{"formula": "Ag2Pd5Sc", "sg": "I4/mmm", "xc": "HSE", "remark": "doubtful", "N(E) within ~0.2 eV of E_F [states/eV per atom]": 0.247}
{"formula": "Pd4Ag", "sg": "Immm", "xc": "GGA-PBEsol", "N(E) within ~0.2 eV of E_F [states/eV per atom]": 1.704}